Compound  Space group  Method  Formation enthalpy [eV atom⁻¹]
VMnFeCo  F-43m  r2SCAN meta-GGA  -0.2
monoclinic C7H2Ag2O6  C2/c, no. 15  r2SCAN+rVV10  -0.5
Na4InPu3S8  R-3m  r2SCAN meta-GGA  -1.7
tetragonal RbAuSe2  P4/mbm, no. 127  r2SCAN+rVV10  -0.7